compound  space group  case  theory  remark  result
amorphous Ru80P20  -  -  r2SCAN  not checked against measurements; a learned potential made the glass  density 10.66 g/cm³; rough bulk modulus 290 GPa
gaseous Ti(OMe)4(NHMe2)  -  name: (dimethylamine)tetramethoxotitanium  r²SCAN-D4//ωB97X-D3(BJ)  not checked against measurements  vertical ionization energy 8.24 eV; adiabatic electron affinity 0.02 eV; anion vertical detachment energy 0.55 eV
initially bare TiN(100), with N replaced by O at 8.4 per nm²  -  recoil ejection of TiO from the surface, TiO (bridging ligands included) kicked normal to and out of the surface, 2 Ti-N, 2 Ti-O and 4 O-Ti bonds to the surface, Ti lying 0.36 Å below the top atom, 0.71 nm² lateral cell, 0 K  r2SCAN  not checked against measurements  frozen-atom removal energy (to take neutral TiO far away with every atom frozen) 10.75 eV
alpha-Al2O3  R-3c  Li on Al's site, net spin 2 μB at charge +2 and 1 μB at charge +1  HSE06  such values missed their lab check  effective phonon energy (charge +2, along the +2/+1 configuration coordinate) 58 meV; relaxation energy (charge +1, from the geometry of charge +2) 1.41 eV; Huang Rhys factor (charge +1, from the geometry of charge +2) 19; effective phonon energy (charge +1, along the +2/+1 configuration coordinate) 67 meV
cubic Sc2O3  Ia-3  Al on Sc's site next to F on O's site, in its lowest form at each charge  r2SCAN  the supercell may bias an open shell's anisotropy; not checked against measurements  slope of the formation energy with tensile biaxial strain in the (001) plane (charge 0, minimum over orientations) 57 meV/%; slope of the formation energy with tensile biaxial strain in the (001) plane (charge 0, maximum over orientations) 76 meV/%; slope of the formation energy with tensile strain under uniaxial stress along [110] (charge 0, minimum over orientations) 10 meV/%; slope of the formation energy with tensile strain under uniaxial stress along [110] (charge 0, maximum over orientations) 48 meV/%
SiF2-Si bond along an edge of a ten-atom silicon cage with H caps, as on Si(100), under aqueous H2O2/HF oxidation  -  3 additional explicit water molecules, 1 M preassociated etchant, stepwise oxidation  ωB97M-V/SMD//B3LYP-D4  this method missed its lab check  electronic energy of the reactant complex relative to the separated reactants -27.9 kJ/mol; electronic energy of the first transition state relative to the separated reactants (Si-O forms and H transfer) -13.4 kJ/mol; electronic energy of the intermediate relative to the separated reactants (adduct) -23.8 kJ/mol; electronic energy of the second transition state relative to the separated reactants (Si-O forms, Si-Si breaks, O-O breaks and H transfer) 2.0 kJ/mol; electronic energy of the product complex relative to the separated reactants -584.3 kJ/mol
Si–N bond scission by aqueous HF/HCl in the SiN_x model cluster Si(NHSiH3)2(NH2)-NHSiH3  -  with 3 extra water molecules treated explicitly, 1 mol L⁻¹ preassembled etchant, via an associative pathway  ωB97M-V/SMD//B3LYP-D4  this method missed its lab check; the change with temperature is unreliable; ωB97M-V's Si-N barriers are far below those from measured etch rates  Gibbs energy barrier at 80 °C (largest rise from the reactants or any minimum reached first) 24.8 kJ/mol; log10 of the Eyring rate per bond in s⁻¹ (80 °C, 1 mol/L of preassociated etchant) 9.2
Al2O3 film on the Al0.25Ga0.75N(0001) substrate  -  Al atom (bonded to 1 O at 1.76 Å, 2 N at 1.85 to 1.87 Å and 1 F at 1.91 Å; bonded to the added F; 0.8 Å into the Al0.25Ga0.75N from the interface at the Ga face (0001) of Al0.25Ga0.75N) at an N vacancy with added F (charge +2; 1.4 Å into the Al0.25Ga0.75N from the interface at the Ga face (0001) of Al0.25Ga0.75N) in a stack  r²SCAN ΔSCF on HSE06 geometries  atoms' shifts narrowly missed their lab check; one small model of the interface; the glass has partly ordered; the frozen core made Al's shifts 12% off in test molecules  core-level Al 2p binding-energy shift (relative to the mean line inside the Al0.25Ga0.75N without the defect) 1.85 eV
α-quartz SiO2(10-10) with 7.6 vicinal silanols per nm²  -  ordered monolayer of the aminosilane C16H37NSi (O-H* + R-SiMe2(NMe2) → O-SiMe2R* + HNMe2, R = dodecyl), 2.55 molecules/nm², 2 per cell  BEEF-vdW on rev-vdW-DF2 geometries  this kind of calculation missed its lab check; such changes were mostly too negative  change in work function on coating (the step in the vacuum level, with no band bending) -1.12 eV
gas-phase BH2Br + AlH3 ligand-exchange product complex before dissociation into BH3 and AlH2Br  -  spin multiplicity 1  ωB97X-D3(BJ)  -  entropy at 298 K and 1 bar relative to the separated reactants -137.2 J/(mol K); B-Al distance (additional bond between the two reactants) 2.14 Å; B-Al Mayer bond order (additional bond between the two reactants) 0.40; B-H distance (additional bond between the two reactants) 1.29 Å; B-H Mayer bond order (additional bond between the two reactants) 0.52; total Hirshfeld charge on the first reactant's atoms -0.31 e
amorphous In-Ga-Zn oxide (In:Ga:Zn = 2:1:2)  -  O atom (bonded to 1 In, 1 Ga and 2 Zn at 1.88 to 2.27 Å), defect-free, quenched sample 5  r2SCAN  such values missed their lab check; a learned potential made the glass; the sign means little, as η is near 1  quadrupole coupling C_Q of ¹⁷O -2.57 MHz; field-gradient asymmetry η 0.97
a 2-atom Pt cluster on monolayer MoTe2  -  unreacted with the surface  PBEsol  the same calculation in r2SCAN+rVV10 missed its lab check  energy of the heaped or upright form less the flat-lying form 1.03 eV